DFT results

| crystal | space group | case | method | remark | result | experiment |
|---|---|---|---|---|---|---|
| CrIr3 | P63/mmc | - | r2SCAN | - | volume 13.7 A^3/atom | - |
| Mg3CoCr8F48 | P-1 | - | r2SCAN+rVV10 | - | heat of formation -2.66 eV/atom | - |
| AlGe | P-1 | hydrogen in an interstitial position | r2SCAN | - | interstitial hydrogen binding energy -0.91 eV; volume occupied by a single inserted H atom -1.2 Å3; Δμ_tot of the cell upon incorporation of a single H atom 0.00 Bohr magnetons | - |
| CaSbF5 | Cmcm | - | r2SCAN+rVV10 | - | shear elastic modulus 28 GPa; tensile modulus 73 GPa | - |
| Sc2ZnN | P63/mmc | - | r2SCAN | - | bulk modulus B_0 105 GPa | - |
| PaTc2Sn | Fm-3m | - | r2SCAN | - | volume 18.6 A^3/atom | - |
| Sr2Cu(BO3)2 | P21/c | - | r2SCAN+U | - | heat of formation -2.70 eV/atom | - |
| Ca2GdO3 | P-3m1 | - | r2SCAN+rVV10 | - | bulk modulus B_0 133 GPa | - |
| SrLa8Ir4 | C2/m | neutral vacant iridium site | r2SCAN | - | total magnetic moment change ΔM upon vacancy formation 0.36 Bohr magnetons | - |
| ScHf5N3 | C2/m | - | r2SCAN | - | crystal elongation from the Wulff construction 1.02; Wulff shape flatness 1.033; area-weighted mean surface energy from the Wulff construction 2.11 J m-2; formation energy at a particle size of 5 nm -1.088 eV/atom; Wadell sphericity of the Wulff polyhedron 0.94 | - |
| CuIn2PS2 | I-4m2 | Cu vacancy | a hydrogen-like model (on r2SCAN+rVV10's band mass) | a hydrogen-like estimate | acceptor level above the VBM 0.05 eV; deepest defect level measured from the nearest band edge 0.05 eV | - |
| VIr2 | I41/amd | neutral vacant iridium site | r2SCAN | - | total magnetic moment change ΔM upon vacancy formation -0.52 Bohr magnetons | - |
| Zr3Tc | Immm | - | r2SCAN | - | bulk modulus B_0 116 GPa | - |
| Pb3Bi2Po2S4 | R-3m | - | r2SCAN+rVV10 | - | volume 29.2 A^3/atom | - |
| NaSrSnNbO6 | P21 | - | r2SCAN+rVV10 | - | ρ 5.57 g cm⁻³; signed distance to the hull of all other phases (positive above) -2 meV atom⁻¹; E_coh 5.72 eV/atom | - |
| Tl3MnO4 | P63 | - | a learned potential, on slabs that it relaxed and DFT didn't | - | area-weighted surface energy of the Wulff shape (MLIP-relaxed slabs, no DFT relaxation) 0.28 J m-2; relative area of the predominant {hkl} family on the equilibrium crystal shape (ECS), from MLIP-optimized slabs without DFT reoptimization 59 %; equilibrium morphology flatness from MLFF-optimised slabs without DFT re-optimisation 1; elongation of the Wulff construction from slabs optimized with a machine learning interatomic potential but not with DFT 1.76; sphericity Ψ of the Wulff construction from slabs optimized with a machine-learned interatomic potential and not with DFT 0.89 | - |
| bismuth oxytelluride (Bi2O2Te) | I4/mmm | arsenic substituting for tellurium | the study of a defect (r2SCAN, against HSE06's band edges) | - | energy of formation of the defect with the Fermi energy at the gap centre, in the growth limit that favours it 1.51 eV | - |
| Ba24Sr11ZrO36 | Pmmm | - | r2SCAN | - | ρ 5.79 g cm⁻³; signed distance to the hull of all other phases (positive above) 41 meV atom⁻¹; E_coh 5.26 eV/atom; total DOS at the Fermi energy 0.13 per eV per atom | - |
| zinc-blende cadmium sulfide | - | - | HSE06 | - | computed minimum direct band gap 2.11 eV; bandgap calculated with spin–orbit coupling (SOC) 2.09 eV | band gap 2.42 eV (sphalerite, 298 K) |
| Ru2B3 | P63/mmc | temperature: 1600 | PET-MAD corrected by r2SCAN | - | difference between the highest and lowest linear thermal expansion coefficients along the crystallographic axes over 300–1600 K, from molecular dynamics with a DFT-corrected machine-learning potential 0.2 10⁻⁶/K | - |
| ordered Ta0.5Nb0.5Al3 (101) | P4/mmm | - | r2SCAN | - | specific surface energy 2.07 J m-2 | - |
| Sc6Ni16Si7 | Fm-3m | - | r2SCAN | - | ρ 6.38 g cm⁻³; signed distance to the hull of all other phases (positive above) -51 meV atom⁻¹; E_coh 5.29 eV/atom; total DOS at the Fermi energy 0.66 per eV per atom | - |
| CdAsP | I212121 | - | HSE06 | - | HSE06 hole complexity factor 2.0; minimum effective mass of holes over all directions at the HSE06 level 0.36 m₀; m_h* in the heaviest direction (HSE06) 0.83 m₀; minimum vertical separation between the two highest valence bands near the VBM (HSE06) 0.51 eV; assured hole complexity factor calculated with the HSE06 hybrid functional 1.0; assured m*_DOS,h (HSE06) 0.27 m₀ | - |
| PbGeS2 | Pmc21 | anion: S | HSE06+D3 | - | reaction energy for hydrolysis to H2S 0.25 eV per H₂O | - |
| Co14Pd2Si16C | P1 | spin-unpolarized | r2SCAN | - | volume 11.8 A^3/atom | - |
| Ba2Ag3In (001) | Cm | - | RPA, on RPBE's structures | relaxed again to a volume 10% larger than its try's | CO adsorption energy (RPA) -0.20 eV | - |
| MgPtZn (130) | Cmcm | - | r2SCAN | - | specific surface energy 1.03 J m-2 | - |
| alpha-NbPt3 (100) | - | - | r2SCAN+rVV10 | - | specific surface energy 2.33 J m-2 | - |
| KHg (10-1) | P-1 | - | r2SCAN | - | work function 1.91 eV | - |
| TiGeTe6 | C2/m | interstitial Na | the study of a defect (r2SCAN+rVV10, against HSE06's band edges) | - | energy of formation of the defect with the Fermi energy at the gap centre, in the growth limit that favours it 0.90 eV; interstitial E_f at E_F = E_g/2 (elemental chemical potential) -0.92 eV | - |
| ilmenite-type CuVO3 | R-3 | - | r2SCAN+U | - | heat of formation -1.80 eV/atom | - |
| MgBeSn2As4 | I-4 | - | r2SCAN+rVV10 | - | ρ 4.82 g cm⁻³; signed distance to the hull of all other phases (positive above) 23 meV atom⁻¹; E_coh 3.41 eV/atom | - |